Simulation summary

AlH5Na2 (space group P4/mmm); GGA-PBEsol; hole mass (harmonic mean over directions): 0.890 m_e; shear modulus (Hill average): 8.59 GPa; Young's modulus (Hill average): 23.08 GPa; elastic constant C11: 51.75 GPa; elastic constant C12: 1.00 GPa
BiInNb6 (space group Pm-3); PET-OMAD-S (machine-learned potential); bulk modulus: 153 GPa